MnSi₃P₃ (space group P2₁, monoclinic) by DFT (r2SCAN) → states at the Fermi level per eV per atom of its element (Mn 3d) 0.85, states at the Fermi level per eV per atom of its element (Si 3p) 0.075, states at the Fermi level per eV per atom of its element (P 3p) 0.063
MoO(SO₄) (space group P1̄, triclinic) by hybrid DFT (HSE06) → sizes of the largest moments within atomic spheres (Mo) 1.53 μB